Computed values

According to HSE06 hybrid DFT, CrB-type nickel monoboride has a lowest zone-centre optic mode frequency (negative when imaginary) of 200.5 1/cm.

At the DFT (PBEsol) level, AlZn<sub>2</sub>Cu (Pmm2) shows an electrical resistivity at 300 K of 7.4 micro-ohm cm.

At the r2SCAN meta-GGA level, ScY2AlN4 (P2/m) shows a mean distance between the yttrium site and the 6 closest atoms of 2.378 Å.

At the r2SCAN meta-GGA level, HfSiCSn (P3m1) (fixed GeSiCSn cell) shows an average distance from each atom to its closest neighbor of 2.122 Å and a mean distance between the hafnium site and the 4 closest atoms of 2.309 Å.

According to DFT (PBEsol), HgZn<sub>2</sub>AgMg<sub>2</sub> (C2/m) has a volume per atom of 17.9 Å³/atom.

At the vdW-DF2 level, ZnLaSi (I-4m2) shows a volume per atom of 24.2 Å³/atom.

According to SevenNet-l3i5+D3(BJ) (machine-learned potential), Zn<sub>3</sub>Se<sub>2</sub>Te (Imm2) (+1.5% (001) biaxial strain) has a volume per atom of 24.7 Å³/atom.

At the r2SCAN meta-GGA level, CuAu-type copper indium telluride shows a bulk elastic modulus of 49 GPa. Experimentally, CuInTe2 (chalcopyrite, I-42d) has a bulk modulus of 36 GPa.

At the DFT (PBEsol) level, BaNiO3 (barium nickelate) (P63mc) ((0001)-plane biaxial strain: +2%) (remark: without LO-TO splitting) shows an ω<sub>max</sub>(Γ) of 634 1/cm.

According to optB88-vdW, MoVTi<sub>2</sub>N<sub>4</sub> (P-6m2) has a theoretical band-gap energy of 0.00 eV.

At the r2SCAN+D3(BJ) level, Ru2Al3 (I4/mmm) shows an electronic DOS in a window of about ±0.2 eV centered on the Fermi energy of 0.241 states/eV per atom.

At the DFT (PBEsol) level, Ga<sub>2</sub>CuAuO<sub>4</sub> (P-6m2) (pressure: 4 GPa) shows a lowest zone-centre optic mode frequency (negative when imaginary) of 47.41 1/cm.

According to r2SCAN meta-GGA, AlTlCu<sub>2</sub>S<sub>3</sub>Se (P1) (remark: doubtful: the gap is so narrow that the bands may be inverted) has a m<sub>e</sub>* of 0.09 m0.

According to DFT-LDA, Na<sub>2</sub>SrSiS<sub>3</sub>Se (Cm) has a theoretical band-gap energy of 2.62 eV.

According to DFT (PBEsol), AuGeTaO<sub>5</sub> (C2/c) (fixed AgGeTaO<sub>5</sub> cell) has a theoretical band-gap energy of 0.66 eV.

According to PET-OMat-S (machine-learned potential), ordered PbSnS<sub>0.5</sub>Se<sub>1.5</sub> (Pmm2) (under uniaxial strain of -0.75% in the [010] direction) (remark: without LO-TO splitting) has an ω<sub>max</sub>(Γ) of 181 1/cm.